Simulation summary

When Ir₂Si [No. 225] is calculated with r2SCAN, the ε″ (interband, 0.5 eV) is 35, the ε″ (interband, 0.75 eV) is 45, the ε″ (interband, 1 eV) is 15, the ε″ (interband, 1.25 eV) is 7.6, the ε″ (interband, 1.5 eV) is 4.8 and the ε″ (interband, 2 eV) is 8.0.
We ran r2SCAN on La3NiPd2 [P21/m] and found that its ε″ (interband, 0.5 eV) is 78, its ε″ (interband, 0.75 eV) is 42, its ε″ (interband, 1 eV) is 25, its ε″ (interband, 1.25 eV) is 22, its ε″ (interband, 1.5 eV) is 23 and its ε″ (interband, 2 eV) is 19.
We ran r2SCAN on CaScPt₂Ga₄ [No. 38] and found that its ε″ (interband, 3 eV) is 11 and its ε″ (interband, 5 eV) is 7.8.
When Ba2Pd3Ga2 [C2/m] is calculated with r2SCAN, the ε″ (interband, 0.5 eV) is 41, the ε″ (interband, 0.75 eV) is 43, the ε″ (interband, 1 eV) is 33, the ε″ (interband, 1.25 eV) is 24, the ε″ (interband, 1.5 eV) is 18 and the ε″ (interband, 2 eV) is 10.
We ran r2SCAN on Zr₂FeCo [No. 123] and found that its ε″ (interband, 0.5 eV) is 35, its ε″ (interband, 0.75 eV) is 17, its ε″ (interband, 1 eV) is 14, its ε″ (interband, 1.25 eV) is 15, its ε″ (interband, 1.5 eV) is 19 and its ε″ (interband, 2 eV) is 23.
We ran r2SCAN on BaHfAu₂Ga₂ [No. 187] and found that its ε″ (interband, 0.5 eV) is 17, its ε″ (interband, 0.75 eV) is 14, its ε″ (interband, 1 eV) is 17, its ε″ (interband, 1.25 eV) is 20, its ε″ (interband, 1.5 eV) is 25 and its ε″ (interband, 2 eV) is 15.
When Au₂SnTe [No. 11] is calculated with r²SCAN+rVV10, the ε″ (interband, 3 eV) is 15 and the ε″ (interband, 5 eV) is 6.5.
When GeTaS₃ [No. 62] is calculated with r²SCAN+rVV10, the ε″ (interband, 3 eV) is 4.1 and the ε″ (interband, 5 eV) is 5.9.